Simulation summary

- CdIrNaH₆ (space group F-43m): DFT (r2SCAN) B/G 2.02, longitudinal wave speed cL 3.90 km s⁻¹, shear-wave speed cs 2.13 km s⁻¹, mean sound velocity vm 2.37 km s⁻¹, TD 336 K, minimum lattice thermal conductivity 1.0 W m⁻¹ K⁻¹
- TaKOI₄ (space group C2): r2SCAN + spin-orbit coupling SOC-induced valence-band spin splitting 28 meV, conduction-band spin splitting 14 meV, linear spin-splitting coefficient of the conduction band 0.16 eV Å
- HfPdPt6 (space group P4/mmm): DFT (r2SCAN) (remark: metallic, and in good metals electrons carry most of the heat) B/G 2.81, longitudinal wave speed cL 4.35 km s⁻¹, shear-wave speed cs 2.14 km s⁻¹, mean sound velocity vm 2.40 km s⁻¹, TD 286 K, minimum lattice thermal conductivity 0.77 W m⁻¹ K⁻¹
- monoclinic InKRb₂F₆: DFT (r2SCAN) ∂Eg/∂p 82.5 meV/GPa, calculated V(dE_g/dV) -3.08 eV, calculated direct-gap volume deformation potential aV -3.99 eV, bulk modulus 37.3 GPa